Formula	Symmetry	System	Functional	Remark	Result
tetragonal LiCoAs	P4/nmm	(100) slab, 7.5 Å film	MACE-MPA-0 (machine-learned potential)	-	surface energy 1.1 J/m²
triclinic Ta2NbCN2	P1	neutral tantalum vacancy (3-fold site), 36-atom cell, from the pure elements	DFT-PBE	-	defect formation energy 5.1 eV
tetragonal CaCoNiAs2	I-4m2	(100) slab, 6.0 Å film	WC	-	density of states within about 0.2 eV of the Fermi level 0.678 states/eV per atom
WMoS3Se	Pm	-	DFT (LDA)	-	hole mass (harmonic mean over directions) 0.702 m_e
hexagonal Mn3Ir	P6_3/mmc	(10-10) slab, 8.8 Å film	WC	doubtful: it includes the strain energy of another functional's geometry	surface energy 3.1 J/m²
orthorhombic In2AlPAs2	Imm2	(010) slab, 6.2 Å film	HSE06@PBE	-	theoretical band gap 1.2 eV
orthorhombic TiTaAg3Al3	Pmm2	-	DFT (r2SCAN)	-	density of states within about 0.4 eV of the Fermi level 0.678 states/eV per atom
orthorhombic zinc germanium nitride	Pna2_1	(100) slab, 8.3 Å film	HSE06@PBE	-	electron affinity 4.3 eV
hexagonal NbWS2Se2	P-6m2	neutral tungsten-on-niobium antisite, 24-atom cell	PBE+D3(BJ)	-	mean outward shift of the defect site's first shell of neighbours -0.036 Å; largest shift of a host atom 0.065 Å
aluminium phosphide (AlP)	-	(110)-oriented film, about 10 Å thick, with As for the outermost P	DFT-PBE	-	theoretical band gap 0.8 eV
tetragonal CSi3	P-4m2	-	DFT-PBEsol	-	lattice constant a 3.417 Å; lattice constant c 5.008 Å
2H-silicon carbide	P6_3mc	(10-10) slab, 8.0 Å film, hydrogen-capped	DFT (LDA)	-	surface energy relative to the bulk and H2 molecules -0.275 J/m²
monoclinic TaSnS2Se2	Pm	nanosheet, 1 layer	PBE+D3(BJ)	-	energy of formation -0.6 eV per atom
monoclinic Li2ZnSi3	Cm	neutral lithium vacancy (10-fold site), 24-atom cell	DFT-PBE	-	density of states within about 0.4 eV of the Fermi level 0.164 states/eV per atom
monoclinic CoNiSi2	P2_1	(100) slab, 8.8 Å film	MACE-MPA-0 (machine-learned potential)	-	surface energy 2.0 J/m²
tetragonal IrPd2NiGe2	P-4m2	(001) slab, 12.9 Å film	PET-OMat-S (machine-learned potential)	-	surface energy 1.1 J/m²
rhombohedral BaSrNF	R3m	(11-20) slab, 7.7 Å film	PBE+D4	-	electron affinity 1.5 eV
monoclinic InSbSeTe2	Pm	-	PET-MAD-S 1.6+D3(BJ) (machine-learned potential)	-	volume 30 Å³ per atom
triclinic CoNiSi4	P-1	neutral silicon vacancy (site 2 of 4), 36-atom cell	DFT-PBE	-	density of states within about 0.4 eV of the Fermi level 0.268 states/eV per atom
triclinic W2VMoSi8	P-1	-	DFT-PBEsol	-	density of states within about 0.4 eV of the Fermi level 0.248 states/eV per atom; energy of mixing from WMoSi4 and WVSi4 in the C2/m structure 0.412 meV/atom
rhombohedral In2Al3As4Sb	R3m	-	DFT-PBE	-	elastic constant C33 110.1 GPa; elastic constant C44 26.69 GPa
monoclinic SnSSe	P2_1/m	-	PBE+D3(BJ)	-	volume 24 Å³ per atom
PdNiGe2	Pmn21	(100) surface, 7.0 Å film	PET-OMat-S (machine-learned potential)	-	surface energy 1.1 J/m²
trigonal germanium(IV) nitride (Ge3N4)	P31c	neutral nitrogen vacancy (site 4 of 4), 28-atom cell	DFT (r2SCAN)	-	theoretical widest gap near the Fermi level 1.524 eV; theoretical gap between filled and empty levels 0.000 eV